Calculated properties

Calculations on an O atom (bonded to 1 Ga and 3 Zn; 3.20 Å from the defect) at an O vacancy holding two H (charge +2; as one H on metal and a hydroxyl; the missing O was bonded to 2 In, 1 Ga and 1 Zn; nearest metals Ga at 1.9 Å, Zn at 2.1 Å, In at 2.3 Å, In at 2.5 Å and Zn at 3.3 Å) in a-InGaZnO4 (cooling rate 3 K/ps) with r2SCAN (remark: not checked against measurements; a learned potential made the glass; without the cell's charged background, about 0.2 eV higher per unit of positive charge; with the core hole its sign may differ) yield an initial-state O 1s binding-energy shift (relative to its element's mean in the defect-free film) of 0.46 eV and an initial-state O 1s binding-energy shift (relative to the same atom without the defect) of 0.28 eV.